Computed values

DFT (PBEsol) predicts that La2OS2 [Ibam] has a volume of 21.7 Å^3/atom.